Computed values

S vacancy with added 2 F near the interface of amorphous SiO2 on monolayer MoS2, 1.5 Å into the monolayer MoS2 from interface 1 | r2SCAN+rVV10 (remark: one site in one model; a nearby site is lower; a lower state of another sort isn't counted; not checked against measurements) | binding energy (positive if bound) relative to 2 separate atoms of interstitial F 0.3 Å into the amorphous SiO2 (Fermi level at the VBM of monolayer MoS2) 3.00 eV